First-principles data

Ni2InSeS2 in Cc; r2SCAN; distance between the nearest nickel and sulfur atoms 2.21 Å; distance between the nearest nickel and selenium atoms 2.37 Å; distance between the nearest indium and sulfur atoms 2.49 Å
AuCuInRh in Pmmm; r2SCAN; distance between the nearest copper and gold atoms 2.72 Å; distance between the nearest rhodium and indium atoms 2.72 Å
As₂PSb in R3m; r2SCAN+rVV10; minimum As–As interatomic distance 2.55 Å; distance between the nearest antimony and phosphorus atoms 2.60 Å
InNiRuZr in F4̄3m; r2SCAN; distance between the nearest nickel and indium atoms 2.77 Å; distance between the nearest ruthenium and indium atoms 2.77 Å; distance between the nearest zirconium and nickel atoms 2.77 Å
CaFeO₁₂P₄ in C2/c; r2SCAN+U; distance between the nearest phosphorus and oxygen atoms 1.47 Å; distance between the nearest iron and oxygen atoms 2.04 Å; distance between the nearest calcium and oxygen atoms 2.24 Å
SmMn2O5 in Pbam; r2SCAN+U; distance between the nearest manganese and oxygen atoms 1.87 Å; distance between the nearest samarium and oxygen atoms 2.36 Å
Ti2CuIn in I4/mmm; r2SCAN; distance between the nearest copper and indium atoms 2.67 Å; distance between the nearest titanium and copper atoms 2.73 Å; minimum Ti–Ti interatomic distance 2.88 Å
Hf₃SnTi₃ in P6₃/m; r2SCAN; minimum Ti–Ti interatomic distance 2.81 Å; distance between the nearest hafnium and tin atoms 2.93 Å
Cl₆CrCsY in C2; r2SCAN+U+rVV10; distance between the nearest chromium and chlorine atoms 2.40 Å; distance between the nearest yttrium and chlorine atoms 2.58 Å; distance between the nearest cesium and chlorine atoms 3.41 Å
Bi₂Pt₃S₂ in C2/m; r2SCAN; distance between the nearest platinum and sulfur atoms 2.33 Å; distance between the nearest platinum and bismuth atoms 2.71 Å
CaGaMgPt₂ in I4̄m2; r2SCAN; distance between the nearest magnesium and platinum atoms 2.60 Å; distance between the nearest platinum and gallium atoms 2.60 Å; distance between the nearest calcium and platinum atoms 3.17 Å
C₃₂H₃₆FeN₄ in P1̄; r2SCAN+rVV10; distance between the nearest hydrogen and carbon atoms 1.08 Å; minimum C–C interatomic distance 1.37 Å; distance between the nearest nitrogen and carbon atoms 1.37 Å; distance between the nearest nitrogen and iron atoms 1.92 Å
Sn(SO3)2 in P21/c; r2SCAN; distance between the nearest sulfur and oxygen atoms 1.53 Å; distance between the nearest tin and oxygen atoms 2.05 Å
Ag₂AuBr₆Tl in P1; r2SCAN+rVV10; distance between the nearest gold and bromine atoms 2.46 Å; distance between the nearest silver and bromine atoms 2.62 Å; distance between the nearest thallium and bromine atoms 3.22 Å
AgAu₂Sn₆ in C2/m; r2SCAN; distance between the nearest gold and tin atoms 2.83 Å; distance between the nearest silver and tin atoms 2.92 Å
CaPdZn₃ in Cmcm; r2SCAN; distance between the nearest palladium and zinc atoms 2.46 Å; distance between the nearest calcium and zinc atoms 3.08 Å
K₂Se₆UY₂ in C2/m; r2SCAN+rVV10; distance between the nearest uranium and selenium atoms 2.84 Å; distance between the nearest yttrium and selenium atoms 2.87 Å; distance between the nearest potassium and selenium atoms 3.29 Å
TaRuPtCu in F-43m; r2SCAN; distance between the nearest ruthenium and copper atoms 2.66 Å; distance between the nearest tantalum and platinum atoms 2.66 Å
Br₂Cl₄Rb in I4̄2d; r2SCAN+rVV10; distance between the nearest bromine and chlorine atoms 2.35 Å; distance between the nearest rubidium and chlorine atoms 3.31 Å
Br₇Nb₃Se in P3m1; r2SCAN+rVV10; distance between the nearest niobium and selenium atoms 2.52 Å; distance between the nearest niobium and bromine atoms 2.55 Å
EuIrTlH6 in F-43m; r2SCAN; distance between the nearest iridium and hydrogen atoms 1.68 Å; distance between the nearest europium and hydrogen atoms 2.75 Å; distance between the nearest thallium and hydrogen atoms 2.75 Å
GaNbS₂ in P6̄m2; r2SCAN; distance between the nearest niobium and sulfur atoms 2.49 Å; distance between the nearest gallium and sulfur atoms 2.96 Å
As₂ScZr₂ in P4/mbm; r2SCAN; distance between the nearest zirconium and arsenic atoms 2.76 Å; distance between the nearest scandium and arsenic atoms 2.79 Å
NbFeSi2 in Pbam; r2SCAN; distance between the nearest iron and silicon atoms 2.28 Å; minimum Si–Si interatomic distance 2.33 Å; distance between the nearest niobium and silicon atoms 2.60 Å
Ca₂CdNpO₆ in R3; r2SCAN+U; distance between the nearest neptunium and oxygen atoms 2.07 Å; distance between the nearest cadmium and oxygen atoms 2.25 Å; distance between the nearest calcium and oxygen atoms 2.31 Å
Cd4PoSe3 in Pmm2; r2SCAN+rVV10; distance between the nearest cadmium and selenium atoms 2.64 Å; distance between the nearest cadmium and polonium atoms 2.86 Å
IrRuY₂ in Fm3̄m; r2SCAN; distance between the nearest yttrium and iridium atoms 2.95 Å; distance between the nearest yttrium and ruthenium atoms 2.95 Å
Na3La2SmS6 in C2/m; r2SCAN+rVV10; distance between the nearest samarium and sulfur atoms 2.81 Å; distance between the nearest lanthanum and sulfur atoms 2.88 Å; distance between the nearest sodium and sulfur atoms 2.93 Å
C₂CoNp in Amm2; r2SCAN; minimum C–C interatomic distance 1.39 Å; distance between the nearest cobalt and carbon atoms 1.95 Å; distance between the nearest neptunium and carbon atoms 2.67 Å
ErNb₂O₈Rb₃ in P3̄m1; r2SCAN; distance between the nearest niobium and oxygen atoms 1.79 Å; distance between the nearest erbium and oxygen atoms 2.24 Å; distance between the nearest rubidium and oxygen atoms 2.66 Å
CaNiSr₃ in P2₁/m; r2SCAN; minimum Ni–Ni interatomic distance 2.27 Å; distance between the nearest strontium and nickel atoms 2.89 Å; distance between the nearest strontium and calcium atoms 3.86 Å
NiO₅PdSr₂ in Cmc2₁; r2SCAN+U; distance between the nearest nickel and oxygen atoms 1.87 Å; distance between the nearest palladium and oxygen atoms 2.03 Å; distance between the nearest strontium and oxygen atoms 2.43 Å